* tetragonal WGa2OF5 [No. 107]: SOGGA11 (remark: doubtful: the average over energy may be far from the value at the Fermi level itself, and can even change the other way) density of electronic states g(E) within roughly 0.2 eV on either side of the Fermi level 0.598 states/eV per atom
* tetragonal SnCl2F [No. 139], under an applied pressure of 4 GPa: MVS conduction-band effective mass 0.28 m_0
* triclinic ordered MoOI0.5Cl3.5 [No. 1], under an applied pressure of 0.5 GPa: r2SCAN+rVV10 a 6.209 Å, b-axis lattice constant 6.411 Å, c 7.899 Å, density 3.542 g cm⁻³, average distance from each atom to its closest neighbor 2.130 Å, shortest bond length from Cl to its first coordination sphere 2.289 Å
* V7Mo2 [C2/m]: PET-OMat-S (machine-learned potential) VRH shear modulus G 26.53 GPa, polycrystalline Young's modulus (Hill) 75.97 GPa, Voigt-Reuss-Hill Poisson ratio ν_VRH 0.431, longitudinal wave velocity of the polycrystalline aggregate 5.508 km/s, speed of sound (shear waves, polycrystal) 1.912 km/s, Debye temperature (elastic) 268.9 K
* FePt6Zn [P4/mmm]: r2SCAN+SOC density of electronic states g(E) within roughly 0.2 eV on either side of the Fermi level 0.702 states/eV per atom, maximum local spin moment 3.459 Bohr magnetons, largest orbital moment magnitude on any atom 0.049 Bohr magnetons
* tetragonal intermetallic Y12TlSn3 [No. 123]: r2SCAN meta-GGA formation enthalpy -0.40 eV/atom
* monoclinic intermetallic Au2InBi2 [No. 11]: PET-OMat-S (machine-learned potential) formation enthalpy -0.06 eV/atom
* tetragonal intermetallic Fe5CoPd2Ni2 [No. 123], under biaxial strain of +2% in the (001) plane, other dimensions fixed: GGA-PBEsol net magnetic moment μ 1.77 μB/atom
* trigonal ordered In0.75Ga0.25Se [No. 156], ε = -2.4% along [11-20], all other strain components zero: r2SCAN+D3(BJ) reciprocal of the direction-averaged inverse hole effective mass 0.256 m_0, E_strain 4.133 meV per atom, longitudinal stress in uniaxial tension (+) or compression (−) -1.955 GPa
* monoclinic ordered PbS0.4Se0.4Te0.2 [No. 12], uniaxial strain ∥ [010]: -2.25%: r2SCAN meta-GGA calculated direct band gap 0.511 eV
* tetragonal gold tantalum telluride Au3TaTe4 [No. 111], biaxially strained by +1% in the (001) plane: r2SCAN-L calculated bandgap 0.00 eV
* ZnS2C2Se6F6 [R-3], at 8 GPa: rev-vdW-DF2 mean atomic volume 15.6 Å³/atom
* MgCdNi4Ga2 [Cmmm]: GGA-PBEsol (remark: doubtful: it relaxed to a cell whose proportions differ from the given one's by over 8%) incompressibility 146 GPa
* orthorhombic intermetallic Ta6WMo5 [No. 71]: GGA-PBEsol formation enthalpy -0.17 eV/atom
* rhombohedral cobalt indium titanium oxide CoIn2TiO6 [No. 146]: r2SCAN meta-GGA net magnetic moment μ 0.30 μB/atom
* C4H4N8 [P21/c], at 6 GPa: HISS conduction-band effective mass 1.22 m_0
* cubic intermetallic CrCo [No. 221], with the lattice vectors of CrAl: GGA-PBEsol density of electronic states g(E) within roughly 0.4 eV on either side of the Fermi level 1.943 states/eV per atom, degree of spin polarisation around E_F -25.70 %, VRH shear modulus G 22.43 GPa, polycrystalline Young's modulus (Hill) 56.76 GPa, maximum local spin moment 2.571 Bohr magnetons, Voigt-Reuss-Hill Poisson ratio ν_VRH 0.265
* orthorhombic intermetallic AgCuAuSn [No. 47]: vdW-DF2 (remark: doubtful) average Fermi velocity 11.53 10⁵ m/s
* monoclinic Sn2Si4GeC [No. 6], under an applied pressure of 1.5 GPa: GGA-PBEsol density of electronic states g(E) within roughly 0.2 eV on either side of the Fermi level 0.133 states/eV per atom
* CoPtFe6 [P-6m2]: GGA-PBEsol (remark: not the ground state) mean atomic volume 11.9 Å³/atom
* tetragonal VOF [No. 92]: GGA-PBEsol net magnetic moment μ 0.67 μB/atom
* monoclinic MgIn2Se2Te2 [No. 5], biaxially strained by -1.2% in the (001) plane: r2SCAN meta-GGA mean atomic volume 32.1 Å³/atom
* tetragonal chromium aluminum fluoride CrAlF6 [No. 123], 33% unlike-species pairs, P4/mmm ordering: HSE06 hybrid DFT maximum local spin moment 2.532 Bohr magnetons, energy relative to the ordered Fm-3m structure 21.14 meV per atom
* monoclinic Ag3InP2O8 [No. 12], biaxially strained by -1.5% in the (001) plane: r2SCAN meta-GGA mean atomic volume 12.6 Å³/atom